## CsCl-type RhIn in Pm-3m, Nb_Rh defect, on 1 of 16 sublattice sites
DFT (r2SCAN) results
substitution energy: 1.9 eV

## BiSb5Se6Te3 in Cm, ultrathin sheet, layer count 2
DFT-LDA results
ionization potential: 5.5 eV

## Sr5BiAs2 in I4/mcm, neutral V_Sr defect (4-fold site), 32 atoms per supercell
DFT (r2SCAN) results
near-Fermi-level density of states (DOS, window half-width ≈ 0.4 eV): 0.258 states/eV per atom

## Sc3NbO in Pm-3m, neutral Nb_Sc defect, 40-site supercell, all Δμ = 0 relative to the elemental phases
hybrid DFT (HSE06) results
remark: doubtful: it includes the strain energy of another functional's geometry
formation energy E_f: 0.2 eV

## Hf2ZrIrAu2Al3 in Amm2, neutral V_Au defect, 36 atoms per supercell
DFT (r2SCAN) results
near-Fermi-level density of states (DOS, window half-width ≈ 0.4 eV): 0.514 states/eV per atom

## Hf3Ti2S4Se6, neutral Ti vacancy (next to 4 S and 2 Se) in a sheet, 30-atom cell, from the pure elements
DFT (PBEsol) results
remark: doubtful: the cell, or its vacuum, may be too small for this result
formation energy E_f: 5.6 eV

## La3GaSi(010) surface in P2_1/m, 9.7 Å slab
hybrid DFT (HSE06) results
remark: doubtful: it includes the strain energy of another functional's geometry
surface energy γ: 0.9 J/m^2

## Sb4SeTe5 in Imm2, (100) surface, 6.5 Å film
hybrid DFT (HSE06) results
near-Fermi-level density of states (DOS, window half-width ≈ 0.2 eV): 0.341 states/eV per atom